Computed values

r²SCAN+D3(BJ) predicts that a 2D form of monoclinic Nb2PdTe6 (C2/m) (1 layer) has a mean distance to the nearest neighbour of 2.718 Å, a height between the outermost atoms of 4.258 Å, a lattice constant a of 3.575 Å and a lattice constant b of 20.13 Å. SevenNet-0 (machine-learned potential) gives tetragonal AlMg3Sr4 (P4/mmm) an elastic constant C44 of 14.21 GPa, a Poisson's ratio (Hill average) of 0.322, a longitudinal speed of sound in a polycrystal of 3.451 km/s, a transverse speed of sound in a polycrystal of 1.768 km/s and an elastic Debye temperature of 179.7 K. PET-MAD-S 1.6 (machine-learned potential) gives a neutral C vacancy (next to 1 Mo and 5 Zr) in Zr3MoC2N2 (P1) (32-atom cell, from the pure elements) a formation energy of 1.61 eV. HSE06 predicts that a bismuth substitutional on tellurium (Bi_Te) (next to 1 Al) in monoclinic AlLaTe2 (Pm) (1 in 12) has a theoretical widest gap near the Fermi level of 0.485 eV and a theoretical gap between filled and empty levels of 0.000 eV. HSE06 predicts that a (110) slab of EuIn4 (about 9 Å thick, with Tl for the outermost In) has a net magnetic moment of 1.42 μB per atom. r2SCAN gives a neutral Fe vacancy in MoFe4 (I4/m) (25-atom cell, Mo-rich) (remark: doubtful: it includes the strain energy of another functional's geometry) a formation energy of 2.29 eV. r2SCAN predicts that cubic AlIrW6 (Pm-3) has a lattice constant a of 4.989 Å. HSE06 predicts that orthorhombic PdZn5(010) surface (Cmmm) (11.5 Å film) (remark: doubtful) has a density of states within about 0.2 eV of the Fermi level of 0.217 states/eV per atom. v2-sregTM gives tetragonal InMg2Y3(110) surface (P4/mmm) (10.6 Å film) a density of states within about 0.2 eV of the Fermi level of 1.231 states/eV per atom. PBEsol gives a nickel substitutional on palladium (Ni_Pd) (6-fold site) in monoclinic As2Pd7Te2Zn (C2/m) (1 in 28) a substitution energy of 0.34 eV. HSE06 predicts that tetragonal CuNiPd(110) surface (I4mm) (3.7 Å film) (remark: doubtful: it includes the strain energy of another functional's geometry) has a surface energy of 1.31 J/m². r2SCAN gives monoclinic BiIrO4(001) surface (P2_1/c) (11.0 Å film) a mean distance to the nearest neighbour of 1.980 Å, a distance between the film's outermost nuclei of 10.01 Å and a shortest distance between two atoms of 1.855 Å. r2SCAN gives monoclinic Ag3Al2B2NaS8 (C2) an onset of strong absorption (10 per μm) of 3.528 eV, a reflectance at 589 nm of 19.12 %, a refractive index at 589 nm of 2.554, an extinction coefficient at 589 nm of 0.000, a refractive index at 193 nm of 2.414 and an extinction coefficient at 193 nm of 1.438. SevenNet-0 (machine-learned potential) gives tetragonal CoSi2WZr (I-4m2) an elastic constant C44 of 58.23 GPa, a Poisson's ratio (Hill average) of 0.428, a longitudinal speed of sound in a polycrystal of 5.217 km/s, a transverse speed of sound in a polycrystal of 1.846 km/s and an elastic Debye temperature of 252.5 K. vdW-DF2 gives a strontium substitutional on zirconium (Sr_Zr) in tetragonal Co2Si2Zr (I4/mmm) (1 in 5) (remark: doubtful: it includes the strain energy of another functional's geometry) a substitution energy of 1.40 eV. r²SCAN+D3(BJ) gives an antimony substitutional on selenium (Sb_Se) (next to 3 Ta) in trigonal MoS3SeTa (P3m1) (1 in 6) a lattice constant a of 3.259 Å, a lattice constant c of 25.33 Å, a mean distance from the doped site to its 3 nearest neighbours of 2.925 Å and a change in volume per atom of 0.453 %.